Simulation summary

| compound | symmetry | theory | width of the energy range where the principal components of Re ε differ in sign [eV] | average interband contribution to Im(ε) in the 800–2500 nm range |
|---|---|---|---|---|
| tetragonal Al4Pd5Ta | P4/mmm | DFT (r2SCAN) | 0.00 | 22 |
| tetragonal HfMg2Sc2 | I4/mmm | DFT (r2SCAN) | 0.00 | 41 |
| orthorhombic AlPt4Ni | Cmmm | DFT (r2SCAN) | 0.00 | 49 |
| orthorhombic PtPdZr2 | Amm2 | DFT (r2SCAN) | 0.00 | 43 |
| hexagonal GaMg14Y | P-6m2 | DFT (r2SCAN) | 0.00 | 78 |
| monoclinic Ni8Si2B | C2/m | DFT (r2SCAN) | 0.00 | 39 |
| tetragonal SnCu4Ba2Ge3 | P-4m2 | DFT (r2SCAN) | 0.00 | 23 |
| dhcp La | P63/mmc | DFT (r2SCAN) | 0.00 | 57 |
| orthorhombic AlAuTa2 | Pmmm | DFT (r2SCAN) | 0.00 | 40 |
| trigonal Ag4Mg3Y2 | P-3m1 | DFT (r2SCAN) | 0.00 | 36 |
| rhombohedral Ga5Zn12Y2 | R-3m | DFT (r2SCAN) | 0.00 | 71 |
| orthorhombic SnAg3Ba4 | Pmm2 | DFT (r2SCAN) | 0.00 | 25 |
| orthorhombic Ag6PdMg5 | Immm | DFT (r2SCAN) | 0.00 | 33 |
| hexagonal Zn2Pt3Ac | P6/mmm | DFT (r2SCAN) | 0.00 | 36 |
| La3Au4Al2 | C2/m | DFT (r2SCAN) | 0.00 | 42 |
| tetragonal Sn2Mg6La | P4/mmm | DFT (r2SCAN) | 0.00 | 50 |
| tetragonal Sn4Pt3IrBa2 | P-4m2 | DFT (r2SCAN) | 0.00 | 35 |
| La2Zn2Ga | Cmmm | DFT (r2SCAN) | 0.00 | 35 |
| tetragonal ordered Ba0.2Ca0.8Au | P4/mmm | DFT (r2SCAN) | 0.00 | 17 |
| orthorhombic Zn2AgHf | Cmcm | DFT (r2SCAN) | 0.00 | 37 |
| PdCu4Al2 | I4/mmm | DFT (r2SCAN) | 0.00 | 33 |
| BaNiGa6 | P4/mmm | DFT (r2SCAN) | 0.00 | 38 |
| monoclinic La6AsP2Se3 | C2/m | r2SCAN+rVV10 | 0.00 | 2.8 |
| Ca2Ni4Sb3As | P-4m2 | DFT (r2SCAN) | 0.00 | 33 |